Computed values

Formula  Space group  System  Method  Remark  Total formation energy of the relaxed residual defects [eV]
GaN  P63mc  recoiling Ga atom, wurtzite structure, bonded to 4 N, 192-atom cell at 0 K, kicked about 3° off [11-20], 33° from pointing at a bonded neighbour, on a line that passes 0.2 Å from the Ga atom 3.2 Å ahead, one trajectory after a recoil of 74 eV  r²SCAN  not checked against measurements  8.15